Calculated properties

formula	space group	case	method	remark	result
diamond cubic elemental silicon	Fd3̄m	sodium–gold defect pair (Naᵢ–Au_{Si}), charge -1, spin 1/2, about C1 symmetry, nucleus: Na with 9 Si at 2.52 to 2.78 Å and 1 Au at 2.57 Å, part of the defect, 2.77 Å from the atom with the most spin	hybrid DFT (HSE06)	the isotropic part lacks core polarization	²³Na isotropic hyperfine coupling constant -2.99 MHz; ²³Na dipolar hyperfine coupling T (A∥ = a_iso + 2T) 1.53 MHz
otherwise H-passivated diamond(001)-2×1	-	reaction SiH3* → SiH2* + H* (decomposition of an adsorbed fragment; the group's H moves to a surface C atom that is bonded to its site) at the two atoms of one dimer (C-SiH3 and bare C), slab model with a 1.01 nm² lateral cell	ωB97M-V//r2SCAN+rVV10 with a CCSD(T) cluster correction	not checked against measurements	reaction energy -0.62 eV
hexagonal La2O3	P-3m1	vanadium (V, which isn't a vacancy) on La's site, charge 0, spin 1, about C3v symmetry, nucleus: O with 5 La at 2.43 to 2.80 Å, 3.46 Å from the atom with the most spin, mean of 3 alike	PBEsol on HSE06 geometries	-	isotropic hyperfine interaction with the oxygen-17 nucleus -0.79 MHz; axial component of the ¹⁷O hyperfine tensor, (A∥ − A_iso)/2 -0.26 MHz; quadrupolar coupling constant χ of oxygen-17 1.07 MHz; spin density integrated over the atom's Voronoi cell 0.003 electrons
B-substituted Ge dangling-bond site (two Ge and one O back-bonds) near the HfO₂/Ge(001) interface	-	0.3 Å inside the Ge from interface 2, where its bottom (001) surface meets HfO₂	TASK	one site in one model; shallow levels aren't counted	charge state stable for all Fermi levels in the Ge band gap 0.00 e
a-In–Ga–Zn–O with cation ratio In:Ga:Zn = 3:1:1	-	O atom (bonded to 1 In, 2 Ga and 1 Zn; to 1 In, 1 Ga and 1 Zn without the defect; 3.71 Å from the defect) at interstitial H (charge -1; as a hydroxyl; nearest metals Ga at 2.4 Å, In at 2.5 Å, In at 2.6 Å, Ga at 2.9 Å and In at 3.1 Å)	LAK on r2SCAN geometries	such values missed their lab check; a learned potential made the glass; it may ionize in a larger cell; metals trap two of the electrons, and in HSE06 such forms are almost never as stable as charge +1; includes a lasting rearrangement of the glass	¹⁷O QCC (C_Q) 2.60 MHz
amorphous oxide of Ga and Zn in the atomic ratio 1:5	-	O atom (of those within 4 Å) whose 1s level changes most at interstitial H (charge -1)	LAK on r2SCAN geometries	such values missed their lab check; a learned potential made the glass; some sites include a lasting rearrangement of the glass; most sites probably have a lower form	size of the quadrupole coupling C_Q of ¹⁷O, mean over the 9 sites where it's bonded to 4 Zn 2.70 MHz
α-cristobalite SiO₂(101) surface with 4.9 F atoms per nm²	-	C atom (in C6H18N3Zr; bonded to 3 H and N; one of 6 alike) of reacted Zr(NMe2)4 (split into C6H18FN3Zr (with F from the slab, on O and Si) and C2H6N (on Si)), surface coverage 0.61 nm⁻²	r2SCAN ΔSCF on r2SCAN+rVV10 geometries	its lab check passed, but had no case like this; other products may be lower	C 1s binding energy (referenced to the vacuum level of the adsorbate-free surface, calibrated to one measured line) 292.04 eV
wurtzite AlN with In on 16.7% of the cation sites and La on 16.7% of the cation sites	-	stress-free, one quasi-random Al32In8La8N48 cell	DFT (LDA)	-	static dielectric constant perpendicular to c at fixed strain 12.57; low-frequency dielectric constant for E ∥ c, clamped cell 14.51